Simulation summary

At the r2SCAN meta-GGA level, MnSc₂S₄ in Fd-3m (600 K) shows a cutoff frequency for 50% of the phonon heat transport in 100 nm grains of 65 1/cm and a cutoff frequency for 90% of the phonon heat transport in 100 nm grains of 178 1/cm.

At the r2SCAN meta-GGA level, CuMnCrS₄ in Imma (600 K) shows a cutoff frequency for 50% of the phonon heat transport in 100 nm grains of 69 1/cm and a cutoff frequency for 90% of the phonon heat transport in 100 nm grains of 165 1/cm.

According to r2SCAN meta-GGA, cadmium metagermanate perovskite in Pnma (300 K) has a cutoff frequency for 50% of the phonon heat transport in 100 nm grains of 85 1/cm and a cutoff frequency for 90% of the phonon heat transport in 100 nm grains of 304 1/cm.

At the r2SCAN meta-GGA level, Tm₃Au₃Sb₄ in I-43d (300 K) shows a cutoff frequency for 50% of the phonon heat transport in 100 nm grains of 31 1/cm and a cutoff frequency for 90% of the phonon heat transport in 100 nm grains of 89 1/cm.

According to r2SCAN meta-GGA, Sr₂AgAuO₄ in C2/m (300 K) has a cutoff frequency for 50% of the phonon heat transport in 100 nm grains of 74 1/cm and a cutoff frequency for 90% of the phonon heat transport in 100 nm grains of 285 1/cm.

According to r2SCAN meta-GGA, Gd₃FeAlS₇ in P6₃ (300 K) has a cutoff frequency for 50% of the phonon heat transport in 100 nm grains of 38 1/cm and a cutoff frequency for 90% of the phonon heat transport in 100 nm grains of 155 1/cm.

According to r2SCAN+rVV10, RbLiSe in P4/nmm (300 K) has a cutoff frequency for 50% of the phonon heat transport in 100 nm grains of 56 1/cm and a cutoff frequency for 90% of the phonon heat transport in 100 nm grains of 109 1/cm.

According to r2SCAN+U, Ga4Cr2O9 in P-3c1 (at 600 K) has a cutoff frequency for 50% of the phonon heat transport in 100 nm grains of 94 1/cm and a cutoff frequency for 90% of the phonon heat transport in 100 nm grains of 228 1/cm.

At the r2SCAN+rVV10 level, scandium triiodide (ScI₃) in R-3 (300 K) shows a cutoff frequency for 50% of the phonon heat transport in 100 nm grains of 34 1/cm and a cutoff frequency for 90% of the phonon heat transport in 100 nm grains of 81 1/cm.

At the r2SCAN meta-GGA level, MgAs2O6 in P-31m (at 300 K) shows a cutoff frequency for 50% of the phonon heat transport in 100 nm grains of 142 1/cm and a cutoff frequency for 90% of the phonon heat transport in 100 nm grains of 372 1/cm.

According to r2SCAN+rVV10, CsHoSiS₄ in P2₁2₁2₁ (600 K) has a cutoff frequency for 50% of the phonon heat transport in 100 nm grains of 42 1/cm and a cutoff frequency for 90% of the phonon heat transport in 100 nm grains of 166 1/cm.

According to r2SCAN meta-GGA, Na₄Ga₃Ge₃O₁₂Br in P-43n (600 K) has a cutoff frequency for 50% of the phonon heat transport in 100 nm grains of 40 1/cm and a cutoff frequency for 90% of the phonon heat transport in 100 nm grains of 135 1/cm.